At the r²SCAN level, Ni3PdSi4 [P21/m] (at 600 K) (remark: metallic, and in good metals electrons carry most of the heat; by r2SCAN, their part is 52 W/(m K) at 300 K; the lattice part leaves out scattering by electrons, so may be too high) shows a κph of 3.1 W/m·K, an isotopically pure lattice thermal conductivity of 3.1 W/m·K, a lattice thermal conductivity at a grain size of 100 nm of 2.4 W/m·K, a phononic thermal diffusivity of 0.97 mm²/s, a CV of 3.17 MJ/(m³ K) and a heat-capacity-weighted anharmonic linewidth-to-frequency ratio in percent of 3.1.